First-principles data

formula, symmetry, method, result
Sr₅Rh₂Bi, No. 140, r2SCAN meta-GGA, Fermi-level DOS including spin-orbit effects 0.49 per eV per atom
V₆PtGa, No. 200, r2SCAN meta-GGA, Fermi-level DOS including spin-orbit effects 0.91 per eV per atom
YZn3Sb3, P63/mmc, r2SCAN+rVV10, Fermi-level DOS including spin-orbit effects 0.06 per eV per atom
Cu₃AuZn₄, No. 123, r2SCAN meta-GGA, Fermi-level DOS including spin-orbit effects 0.27 per eV per atom
BaMo6Te6, P-6, r2SCAN+rVV10, Fermi-level DOS including spin-orbit effects 0.15 per eV per atom
Ba₂Au₆SnSi, No. 166, r2SCAN meta-GGA, Fermi-level DOS including spin-orbit effects 0.37 per eV per atom
Th₂RhB₁₀, No. 55, r2SCAN meta-GGA, Fermi-level DOS including spin-orbit effects 0.17 per eV per atom
Rb₄Hg₂O, No. 12, r2SCAN meta-GGA, Fermi-level DOS including spin-orbit effects 0.24 per eV per atom
ZrTaNi2, Amm2, r2SCAN meta-GGA, Fermi-level DOS including spin-orbit effects 0.81 per eV per atom; cohesive energy Ec including the spin-orbit interaction 5.85 eV per atom
PbYbCuSe3, Cmcm, r2SCAN meta-GGA, Fermi-level DOS including spin-orbit effects 0.70 per eV per atom
Ru₂AuAl₃, No. 65, r2SCAN meta-GGA, Fermi-level DOS including spin-orbit effects 0.17 per eV per atom
FeCoSn4, I422, r2SCAN meta-GGA, Fermi-level DOS including spin-orbit effects 0.43 per eV per atom
Ba₃AgSn, No. 11, r2SCAN meta-GGA, Fermi-level DOS including spin-orbit effects 0.43 per eV per atom
Sc₄MgSb₅, No. 71, r2SCAN+rVV10, Fermi-level DOS including spin-orbit effects 0.25 per eV per atom
La₂Ir₄PtGe₃, No. 115, r2SCAN meta-GGA, Fermi-level DOS including spin-orbit effects 0.54 per eV per atom
La₂Y₃Au₂, No. 12, r2SCAN meta-GGA, Fermi-level DOS including spin-orbit effects 0.93 per eV per atom
AcPdGa, P-6m2, r2SCAN meta-GGA, Fermi-level DOS including spin-orbit effects 0.69 per eV per atom
Y₄BiPTe₂, No. 10, r2SCAN+rVV10, Fermi-level DOS including spin-orbit effects 0.41 per eV per atom
Ba₂CuAu₃Sb₄, No. 115, r2SCAN+rVV10, Fermi-level DOS including spin-orbit effects 0.34 per eV per atom
CaRh2Sn, P4/mmm, r2SCAN meta-GGA, Fermi-level DOS including spin-orbit effects 0.22 per eV per atom
Y₈PtGe₃Te₄, No. 166, r2SCAN+rVV10, Fermi-level DOS including spin-orbit effects 0.23 per eV per atom
RhIrIn₂, No. 47, r2SCAN meta-GGA, Fermi-level DOS including spin-orbit effects 0.30 per eV per atom
Ta2Nb4Si3C3, C2/c, r2SCAN meta-GGA, Fermi-level DOS including spin-orbit effects 0.30 per eV per atom; cohesive energy Ec including the spin-orbit interaction 7.03 eV per atom
LaPdSn₃, No. 65, r2SCAN meta-GGA, Fermi-level DOS including spin-orbit effects 0.28 per eV per atom